## ordered ReS₁.₅Se₀.₅, 2D sheet, in the W₂S₃Se lattice
r2SCAN results
computed bandgap: 0.00 eV

## K3SbTe4 (I-43m)
PBE results
computed bandgap: 0.32 eV